When Ga substituting for Pt in Cs2PtI6 (space group Fm-3m) (1 in 4) is calculated with PBEsol, the ΔE_sub is -0.4 eV.

When a sheet of BP (space group No. 194) (3-layer slab) is calculated with rev-vdW-DF2, the electron affinity is 5.1 eV.